DFT results

With DFT (r2SCAN), we obtain for SnCuSr in P6₃/mmc a DOS near EF (about ±0.2 eV) of 0.805 states/eV per atom, a directionally averaged bare plasma frequency of 4.567 eV, an ab-plane unscreened plasma frequency of 5.524 eV, a Drude plasma energy ħω_p along the c axis of 1.246 eV, a direction-averaged resistivity scaling figure of merit (ρ0λ) of 15.12 10⁻¹⁶ Ω m² and a ρλ figure of merit for basal-plane transport of 10.87 10⁻¹⁶ Ω m².
Calculations on PtCuF₆ in R-3 (under uniaxial strain of -1% in the [0001] direction) with MS1 yield a DOS near EF (about ±0.2 eV) of 0.616 states/eV per atom, a spin polarization near the Fermi level of -100 % and a largest atomic spin magnetic moment of 0.810 μ_B.
With r2SCAN+rVV10, we obtain for Hf3ZrCN2 in I4mm (on the lattice of Hf3NbCN2) a DOS near EF (about ±0.2 eV) of 0.460 states/eV per atom.
With AM05, we obtain for Sn₄NiIr in P4/mmm a DOS near EF (about ±0.2 eV) of 0.337 states/eV per atom.